(0001)-oriented AlN with three-quarters of a monolayer of fluorine atoms, referenced to the topmost aluminum layer, surface Al atom (bonded to 3 N and F; 1.8 Å below the adsorbate-free surface's top heavy atom; one of 3 alike) beside reacted SiMe3Cl (split into C3H9Si (on F) and Cl (on Al)), adsorption density 1.00 nm⁻²
functional: PBEsol ΔSCF on r2SCAN+rVV10 geometries
remark: its lab check passed, but had no case like this; the slab has an unscreened polarization field; the slab's own field lowers the top's lines by roughly 0.55 eV against the substrate's; its calibration, in a metal, may not carry over; other products may be lower
Al 2p3/2 core ionization energy (relative to the vacuum level of the surface with no adsorbate, calibrated using one experimental peak): 80.75 eV